## Si dangling bond (backed by three O) with added SH near the interface of SiO2 on Si0.75Ge0.25(110) strained to Si, z = 4.3 Å into amorphous SiO2, with z = 0 at interface 2
HISS results
remark: one site in one model; the site was built around H, so may be tight; a lower structure may be missing; not checked against measurements
passivation reaction energy (negative if exothermic) exchanging atoms with orthorhombic S8 and H2 molecules (Fermi level at mid-gap of Si0.75Ge0.25): -2.30 eV
H2S-based passivation reaction energy with 1/2 H2 by-product (negative if exothermic), Fermi energy at mid-gap of Si0.75Ge0.25: -1.80 eV